First-principles data

As on Al's site near the interface of Al2O3 on cation-terminated In0.5Ga0.5As(001), 3.2 Å into the amorphous Al2O3 from interface 1, the upper cation-terminated (001) face of In0.5Ga0.5As against Al2O3, at a site bonded to 4 O by TASK (remark: one site in one model; shallow levels aren't counted) -> charge state stable throughout the band gap of In0.5Ga0.5As 0.00 e